ScTa2Al4 in I4/mmm by DFT-r2SCAN -> L* value 77, a* coordinate in CIELAB color space -2, color parameter b* 0.00, CIELAB chroma 2
Ti3NiIr2Al3 in P-62m by DFT-r2SCAN -> imaginary dielectric function ε2 (interband only) at 0.5 eV 6.1, imaginary dielectric function ε2 (interband only) at 0.75 eV 19, imaginary dielectric function ε2 (interband only) at 1 eV 45, imaginary dielectric function ε2 (interband only) at 1.25 eV 44, imaginary dielectric function ε2 (interband only) at 1.5 eV 37, imaginary dielectric function ε2 (interband only) at 2 eV 26
TiNiPdZn in I-4m2 by DFT-r2SCAN -> shortest Ni–Zn bond length 2.64 angstrom, shortest Ti–Ni bond length 2.64 angstrom, shortest Ti–Pd bond length 2.64 angstrom
TiVWCr in F-43m by DFT-r2SCAN -> atomic volume 14.3 Å^3/atom
CoHC5O4 in C2/m by DFT-r2SCAN -> mean Bader effective charge QB of Co 1.49 e, mean Bader effective charge QB of H 0.11 e, mean Bader effective charge QB of C 0.69 e, mean Bader effective charge QB of O -1.26 e
NaMgCrF6 in P-31c by r²SCAN+U shifted to the HSE06 gap -> zero-frequency electronic refractive index 1.43, high-frequency dielectric constant ε∞ 2.04, refractive index at 589 nm 1.44, long-wavelength refractive-index anisotropy 0.027, optical birefringence at 589 nm 0.028, V-number 77
LiSc3Pa3S8 in R-3m by DFT-r2SCAN -> μ_0M_s 0.14 T, spin polarization P at the Fermi energy 13 %
Ca2AlGeAs in P21/m by r²SCAN+SOC -> SOC-induced valence-band spin splitting 0.00 meV, linear spin-splitting coefficient for holes 0.00 eV Å, spin-orbit-induced spin splitting in the conduction band 0.00 meV, conduction-band spin-splitting coefficient α 0.00 eV Å
Sc4PdGa3 in P4/mmm by DFT-r2SCAN (remark: metallic, and in good metals electrons carry most of the heat) -> B/G 2.24, longitudinal sound velocity vL 5.13 km s⁻¹, shear sound velocity 2.71 km s⁻¹, mean sound speed 3.03 km s⁻¹, Debye characteristic temperature 342 K, lower limit of lattice thermal conductivity 0.84 W/mK
VPd9Ga2 in P4/mmm by DFT-r2SCAN -> shortest Pd–Ga bond length 2.71 angstrom, dNN(Pd–Pd) 2.71 angstrom, shortest V–Pd bond length 2.71 angstrom
LiCr(CO3)(SO4) in P21 by r²SCAN+U -> conduction-band density-of-states effective mass 7.0 m₀, conduction band effective density of states Nc at 300 K 4.7e+20 cm^-3, energy offset of the next same-spin conduction band 0.48 eV, hole effective mass mh* 11 m₀, hole density-of-states effective mass 11 m₀, 300 K effective density of valence-band states NV 9.2e+20 cm^-3
Tl9GdSe6 in I4/m by r²SCAN+rVV10 -> n(Tl 6s) per atom summed over filled states 1.7, mean energy of the filled thallium 6s states measured from the valence band edge -5.15 eV, n(Tl 6p) per atom summed over filled states 1.1, n(Gd 5d) per atom summed over filled states 1.8, n(Gd 4f) per atom summed over filled states 7.1, mean energy of the filled gadolinium 4f states measured from the valence band edge -5.34 eV
Li6Si2O7 (lithium pyrosilicate) in P-421m by r²SCAN+SOC -> SOC-induced valence-band spin splitting 0.00 meV, spin-orbit-induced spin splitting in the conduction band 0.00 meV
CeRhAsN in P4/nmm by DFT-r2SCAN -> orbital-resolved DOS at EF for Ce 5d (eV⁻¹ per Ce atom) 0.15, orbital-resolved DOS at EF for Ce 4f (eV⁻¹ per Ce atom) 1.08, orbital-resolved DOS at EF for Rh 4d (eV⁻¹ per Rh atom) 0.72, orbital-resolved DOS at EF for As 4s (eV⁻¹ per As atom) 0.006, orbital-resolved DOS at EF for As 4p (eV⁻¹ per As atom) 0.40, orbital-resolved DOS at EF for N 2p (eV⁻¹ per N atom) 0.034
CaAu7In2Si2 in C2/m by DFT-r2SCAN -> imaginary dielectric function ε2 (interband only) at 0.5 eV 70, imaginary dielectric function ε2 (interband only) at 0.75 eV 42, imaginary dielectric function ε2 (interband only) at 1 eV 35, imaginary dielectric function ε2 (interband only) at 1.25 eV 30, imaginary dielectric function ε2 (interband only) at 1.5 eV 29, imaginary dielectric function ε2 (interband only) at 2 eV 18
RbCeIn2I6 in R3 by r²SCAN+U -> atomic volume 49.9 Å^3/atom